Calculated properties

With DFT-r2SCAN, we obtain for AlAuAg₂Y₄ [R-3m, rhombohedral] an Y 4d partial density of states at the Fermi level per eV per Y atom of 0.85, an Ag 4d partial density of states at the Fermi level per eV per Ag atom of 0.078, an Au 5d partial density of states at the Fermi level per eV per Au atom of 0.052 and an Al 3p partial density of states at the Fermi level per eV per Al atom of 0.49.
With DFT-r2SCAN, we obtain for Ag₃PdCa₄ [Pmm2, orthorhombic] a DOS(EF) of 0.45 per eV per atom.
Calculations on Pd4Ag3Zn [I4/mmm] with DFT-r2SCAN yield an electric field gradient Vzz at Pd of -1.98 ×10²¹ V/m², an asymmetry parameter of the electric field gradient at Pd of 0.84, a magnitude of the Pd quadrupole coupling constant of 31.6 MHz, a max. NQR freq. (Pd) of 8.58 MHz, an electric field gradient Vzz at Zn of 0.29 ×10²¹ V/m² and an asymmetry parameter of the electric field gradient at Zn of 0.00.
Calculations on ZnCoBaP [P4/nmm, tetragonal] with DFT-HSE06 yield a calculated bandgap energy of 0.00 eV.
Calculations on GaNi₂SeS₂ [P1, triclinic] with DFT-r2SCAN yield a ΔHf of -0.52 eV/atom.
Calculations on Ca₂CuP₂O₈ [P-1, triclinic] with r2SCAN+U yield a number of electrons in occupied 3d states per Cu atom of 9.2, a mean energy of the filled copper 3d states measured from the valence band edge of -3.18 eV, a number of electrons in occupied 3p states per P atom of 1.0, a mean energy of the filled phosphorus 3p states measured from the valence band edge of -5.04 eV, a number of electrons in occupied 2p states per O atom of 5.1 and a mean energy of the filled oxygen 2p states measured from the valence band edge of -2.81 eV.
Calculations on Cs₂Cr(SO₄)₂·6H₂O [P2₁/c, monoclinic] with DFT-HSE06 yield a maximum absolute site-projected moment within Cr spheres of 3.20 μB.
Calculations on Rh₂NbSc [P4/mmm, tetragonal] with DFT-r2SCAN yield an interband ε2 at 3 eV of 13 and an interband ε2 at 5 eV of 14.